compound	space group	system	theory	remark	result
cubic Zn₄P₆N₁₂S	No. 217	Sn_P, 1 in every 12 substituted	optB88-vdW	-	net μ_spin per cell 1 μB; maximum atom-resolved spin moment 0.088 μB
trigonal In₃Al₃NP₅	No. 156	Fe_Al (site 1 of 3), 1 in every 9 substituted	DFT (LDA)	doubtful: the moment doesn't fit the electron count, so bands are partly filled on this k-mesh	net μ_spin per cell 4.62 μB; maximum atom-resolved spin moment 3.079 μB
trigonal Mg₂Zn₄SSe₅	No. 156	Al_Zn (site 4 of 4), 25% Al doping	DFT (LDA)	doubtful	net μ_spin per cell 0.105 μB; maximum atom-resolved spin moment 0.024 μB
trigonal InSnVBr₆	No. 149	Se_Br, 1 in every 18 substituted	DFT-r2SCAN	-	net μ_spin per cell 5 μB; maximum atom-resolved spin moment 2.212 μB
beta-Pu₂O₃	-	neutral Hᵢ, 30-atom supercell	PBEsol+U	-	net μ_spin per cell 59 μB; maximum atom-resolved spin moment 4.218 μB
orthorhombic La₃CuO₆	No. 36	neutral V_O (site 2 of 4), 40-atom supercell	DFT-PBEsol	-	net μ_spin per cell 6 μB; maximum atom-resolved spin moment 0.785 μB
In5P2Sb3	Cm	Pb substituting for In (site 3 of 5), 1 in 15	DFT (LDA)	doubtful	net μ_spin per cell 0.078 μB; maximum atom-resolved spin moment 0.008 μB
plumboselite (Pb₃SeO₅)	-	Sb_Se, 1 in every 4 substituted	optB88-vdW	-	net μ_spin per cell 0.999 μB; maximum atom-resolved spin moment 0.164 μB
BaCuAsS4	I-4	neutral As vacancy, 28-atom cell	r2SCAN+D3(BJ)-ATM	-	net μ_spin per cell 0.996 μB; maximum atom-resolved spin moment 0.239 μB
wolframite-type ScNbO₄	-	Zn_Sc, 1 in every 8 substituted	DFT-PBEsol	doubtful	net μ_spin per cell 0.252 μB; maximum atom-resolved spin moment 0.022 μB
monoclinic K₂CdN₁₂	No. 12	neutral V_N (site 4 of 6), 45-atom supercell	WC	-	net μ_spin per cell 1 μB; maximum atom-resolved spin moment 0.337 μB
rhombohedral Cd₆HgS₄Se₃	No. 160	neutral Hg_S (site 1 of 4), 42-atom supercell	MS0	doubtful	net μ_spin per cell 0.222 μB; maximum atom-resolved spin moment 0.028 μB
Cs2ThBr5I	I4mm	neutral Br vacancy (3-fold site), 36-atom cell	DFT-PBEsol	-	net μ_spin per cell 1 μB; maximum atom-resolved spin moment 0.308 μB
zinc-blende BP	F-43m	Fe substituting for B, 1 in 27	PBEsol+U	doubtful: the moment doesn't fit the electron count, so bands are partly filled on this k-mesh	net μ_spin per cell 3.596 μB; maximum atom-resolved spin moment 2.841 μB
monoclinic MgGaAlO₄	No. 12	Sn_Ga, 1 in every 6 substituted	DFT (LDA)	doubtful	net μ_spin per cell 0.005 μB; maximum atom-resolved spin moment 0.001 μB
PtNi3O6	R3	Au substituting for Ni (site 3 of 3), 1 in 12	DFT-PBEsol	-	net μ_spin per cell 1 μB; maximum atom-resolved spin moment 1.285 μB
ceria (CeO₂)	No. 225	C_O, 6.25% C doping	SCAN+rVV10	-	net μ_spin per cell 2 μB; maximum atom-resolved spin moment 0.814 μB
cubic Rb₂ReBr₆	No. 225	neutral Reᵢ, 36-atom supercell	DFT (LDA)	not the ground state; doubtful: the moment doesn't fit the electron count, so bands are partly filled on this k-mesh	net μ_spin per cell 8.307 μB; maximum atom-resolved spin moment 1.994 μB
orthorhombic Ba₂Ta₂O₇	No. 63	K_Ba (12-fold site), 1 in every 8 substituted	DFT-PBEsol	doubtful: the moment doesn't fit the electron count, so bands are partly filled on this k-mesh	net μ_spin per cell 0.563 μB; maximum atom-resolved spin moment 0.037 μB
Cd4HgZnSe6	P3m1	Ag substituting for Cd (site 3 of 4), 1 in 16	DFT (LDA)	doubtful	net μ_spin per cell 0.002 μB; maximum atom-resolved spin moment 0.000 μB
MoSTe	Pnma	N substituting for S, 1 in 8	r2SCAN+rVV10	doubtful: the moment doesn't fit the electron count, so bands are partly filled on this k-mesh	net μ_spin per cell 0.535 μB; maximum atom-resolved spin moment 0.080 μB
rhombohedral Sr₃Bi₂	No. 167	Sn_Bi, 1 in every 12 substituted	DFT-r2SCAN	-	net μ_spin per cell 1 μB; maximum atom-resolved spin moment 0.386 μB
hexagonal BeO	No. 176	neutral Hᵢ, 36-atom supercell	DFT-PBEsol	-	net μ_spin per cell 1 μB; maximum atom-resolved spin moment 0.351 μB
monoclinic Bi₂InS₄I	No. 12	Sb_S (next to 1 Bi and 2 In), 1 in every 24 substituted	DFT-PBEsol	doubtful: the moment doesn't fit the electron count, so bands are partly filled on this k-mesh	net μ_spin per cell 0.500 μB; maximum atom-resolved spin moment 0.092 μB
cubic FeIr₇	No. 225	neutral V_Ir (site 1 of 3), 32-atom supercell	DFT-r2SCAN	doubtful	net μ_spin per cell 0.387 μB
Sr2MgS3	P-3m1	neutral Mg vacancy, 24-atom cell	WC	doubtful: the moment doesn't fit the electron count, so bands are partly filled on this k-mesh	net μ_spin per cell 1.014 μB; maximum atom-resolved spin moment 0.081 μB
rhombohedral LiLa₂FeO₆	No. 148	S_Fe, 1 in every 4 substituted	MS0	not the ground state	net μ_spin per cell 8 μB; maximum atom-resolved spin moment 2.122 μB
monoclinic CaCr₂Se₄	No. 10	neutral Hᵢ, 28-atom supercell	DFT-r2SCAN	-	net μ_spin per cell 25 μB; maximum atom-resolved spin moment 3.242 μB
InVO₄-V	-	H_O (4-fold site), 1 in every 32 substituted	DD-RSH-CAM	-	net μ_spin per cell 1 μB; maximum atom-resolved spin moment 1.013 μB
monoclinic ordered HfSnS₂.₅Se₁.₅	No. 6	neutral V_Se (site 3 of 3), 24-atom supercell	r2SCAN+D3(BJ)	doubtful: the moment doesn't fit the electron count, so bands are partly filled on this k-mesh	net μ_spin per cell 1.333 μB; maximum atom-resolved spin moment 0.156 μB
ZnTe	F-43m	Mn substituting for Zn, 1 in 16	DFT-PBEsol	-	net μ_spin per cell 5 μB; maximum atom-resolved spin moment 4.220 μB
cubic BeTe	No. 216	Co_Be, 1 in every 16 substituted	DFT-PBEsol	-	net μ_spin per cell 3 μB; maximum atom-resolved spin moment 2.016 μB